First-principles data

## RbPtFeF₅ [#74]
r²SCAN results
total magnetic moment per atom: 0.00 μB per atom